Simulation summary

| crystal | space group | system | functional | density of states within about 0.2 eV of the Fermi level [states/eV per atom] |
|---|---|---|---|---|
| WMoSr$_2$O$_6$ | No. 2 | - | vdW-DF-cx | 0.380 |
| W$_2$Ta | No. 227 | using the TaV$_2$ cell parameters | DFT-HSE06 | 0.581 |